Computed values

[PBEsol ΔSCF on r²SCAN+rVV10 geometries] hydroxylated (0001) surface of α-Al2O3 with a bridging OH density of 15.3 nm⁻², C atom (in a molecule with no bond to the surface; bonded to 3 C and Ru; one of 2 alike) of intact adsorbed Ru(EtCp)2, coverage 0.73 × 10¹⁴ cm⁻² (remark: its lab check passed, but had no case like this): C 1s binding energy (referenced to the vacuum level of the adsorbate-free surface, calibrated to one measured line) = 289.26 eV
[ωB97M-V/SMD//B3LYP-D4] the aqueous oxidation of the Ge-H bond of GeH(SiH3)2-H (a cluster model of SiGe) by H2SO5, 3 further explicit waters, etchant at 1 mol/L, its parts already together, one-step oxidation (remark: this method missed its lab check; probably too high, as this functional overestimates saddles with a long O-O bond): electronic energy of the transition state relative to the separated reactants (Ge-O forms, H-O forms, Ge-H breaks, O-O breaks and H transfer) = 82.9 kJ/mol
[r2SCAN] orthorhombic Pmc2₁ MgZnO2 with Zr at 2.6×10²¹ cm⁻³ on 12.5% of Mg sites, ordered alloy, periodic neutral dopants, undoped r2SCAN lattice, site symmetry m, no SOC (remark: not checked against measurements; the host is distorted throughout the cell; another form is close in energy, and other methods may prefer it): calculated center of gravity of the in-gap impurity band relative to the valence-band maximum = 3.03 eV, calculated onset of the in-gap impurity band (VBM set to zero) = 2.28 eV, calculated in-gap impurity band maximum above the valence band edge = 3.27 eV, occupied fraction of the impurity-derived gap states = 100 %, fraction of the in-gap impurity band localized on Zr = 11 %, combined contribution of the sites adjacent to the Zr dopant to the in-gap defect band = 17 %
[HSE06-D3(BJ)//r²SCAN+rVV10 with a ωB97M-V cluster correction] β-Si3N4(0001) with a mixed termination of 6.0 NH2 nm⁻² and 6.0 NH nm⁻², etch step (*N)2(*NH)SiBr + HF(g) + H2O(g) → (*N)2SiBrF···*NH2 + H2O(g) (HF adding across the Si-N back bond (to *NH), with H2O as the proton's relay), 1.50 nm² surface cell (remark: r2SCAN+rVV10 missed its lab check on barriers; a proton is already shared or passed in the adsorbed state): reaction barrier measured from the adsorbed initial state = 1.88 eV